Computed values

Er$_{2}$YbS$_{4}$ (Pnma) | DFT (r2SCAN) | net spin moment μ$_{S}$ calculated with spin-orbit coupling, not counting the Er 4f electrons: 0.07 μB per formula unit